RuPdGe$_{2}$ (Pmn2$_{1}$), (010)-oriented surface, film thickness 5.8 Å; HSE03; computed bandgap energy: 0.00 eV
cubic GaAs, (110)-oriented surface, film thickness 16.0 Å; r²SCAN; γ$_{surf}$: 0.72 J m-2; vs experimental value: surface energy 0.76 J/m² ((110) face, fracture surface energy)
In2Ga2As3P (Pm); PBE+D3; E$_{mix}$ (ref. InGaP$_{2}$ and InGaAs$_{2}$, both Pmc21): 1.251 meV/atom
InGa$_{5}$Al$_{3}$Sb$_{3}$As$_{6}$ (P31m); r²SCAN (remark: doubtful: it includes the strain energy of another functional's geometry); E$_{mix}$ (ref. Ga$_{2}$AlSbAs$_{2}$ and In$_{2}$AlSbAs$_{2}$, both P3m1): -7.519 meV/atom